When K_Ga in Ga1 N1 (charge +1, spin 3/2, about Cs symmetry, nucleus: N with 3 Ga at 1.94 to 1.96 Å and 1 K at 2.36 Å, with the most spin, mean of 3 alike) is calculated with PBEsol on HSE06 geometries (remark: a state with opposed spins is lower; the ground state is unsure), the ¹⁴N isotropic hyperfine coupling constant is 6.21 MHz, the ¹⁴N dipolar HFCC A_dip (A∥ = A_iso + 2A_dip) is 9.63 MHz, the CQ(¹⁴N) is 2.12 MHz and the site spin magnetisation (Voronoi-cell integration) is 0.616 electrons.
When the (Ga_Al–Zn_Al) defect complex in Al1 N1 (charge 0, spin 1/2, about Cs symmetry, nucleus: N with 2 Al at 1.85 Å, 1 Ga at 1.95 Å and 1 Zn at 1.96 Å, 3.23 Å from the atom with the most spin) is calculated with DD-PBE0 on HSE06 geometries, the ¹⁴N isotropic hyperfine coupling constant is 3.57 MHz, the ¹⁴N dipolar HFCC A_dip (A∥ = A_iso + 2A_dip) is 4.02 MHz, the CQ(¹⁴N) is 1.52 MHz and the site spin magnetisation (Voronoi-cell integration) is 0.075 electrons.
We ran DD-PBE0 on HSE06 geometries on the (C_B–V_B) defect complex in h-BN (at the measured lattice, charge 0, spin 1, about Cs symmetry, nucleus: N with 3 B at 1.44 to 1.46 Å, 2.39 Å from the atom with the most spin) (remark: not fully relaxed) and found that its ¹⁴N isotropic hyperfine coupling constant is 6.80 MHz, its ¹⁴N dipolar HFCC A_dip (A∥ = A_iso + 2A_dip) is 1.26 MHz and its site spin magnetisation (Voronoi-cell integration) is 0.039 electrons.